DFT results

We ran PBE hop and exchange barriers with kinetic Monte Carlo on Pd grown at 50 ML/s on Pd(100) held at 600 K and found that its atoms swapped into the seed is 0.0 %. We ran PBE hop and exchange barriers with kinetic Monte Carlo on Au on the Pd(100) seed (−2% strain, 0.3 ML/s deposition at 330 K) and found that its atoms swapped into the seed is 0.0 %.